First-principles data

Compound	Symmetry	Theory	Result
weberite-type TaSm3O7	Cmcm	r2SCAN shifted to the HSE06 gap	refractive index at 589 nm (along a) 2.08; refractive index at 589 nm (along b) 2.07; refractive index at 589 nm (along c) 2.03
Zr2HfC2	Immm	r2SCAN	shear modulus 114 GPa; Young's modulus 280 GPa; Poisson ratio 0.23; density 8.28 g/cm³; hydrostatic bulk modulus 171 GPa; universal anisotropy index 0.24